DFT results

GGA-PBE run on HfZrS2Se2 (#156), Br substitutional on S (next to 3 Hf), +2.4% (0001) epitaxial strain, dopant fraction 1/8 finished: computed gap between filled and empty levels = 0.000 eV
PBEsol0 run on Hf2TiVO8 (Pm), neutral O vacancy (site 1 of 8), 24-atom cell finished: computed gap between filled and empty levels = 1.724 eV, net spin moment of the cell = 2 μB, largest spin moment on one atom = 0.741 μB
GGA-PBEsol run on GaB2As3 (#156), Zn substitutional on B (site 1 of 4), substitution level 1/16 (remark: doubtful) finished: computed gap between filled and empty levels = 0.000 eV
revPBE run on FeOF (#31), neutral Fe monovacancy, 24-atom simulation cell finished: computed gap between filled and empty levels = 0.000 eV
r2SCAN0 run on rutile GeO2 (P42/mnm), P substituting for O, 1 in 16 finished: computed gap between filled and empty levels = 2.360 eV, net spin moment of the cell = 0.999 μB, largest spin moment on one atom = 0.453 μB
DFT-LDA run on WMoS3Se (P3m1), P substituting for S (site 3 of 3), 16.7% P finished: computed gap between filled and empty levels = 0.000 eV
PBE+D3(BJ) run on BiSbSeTe2 (R3m), neutral Te vacancy (next to 3 Bi), 35-atom cell finished: computed gap between filled and empty levels = 0.173 eV
GGA-PBEsol run on wurtzite InN (P63mc), Zr substituting for In, 1 in 18 finished: computed gap between filled and empty levels = 0.000 eV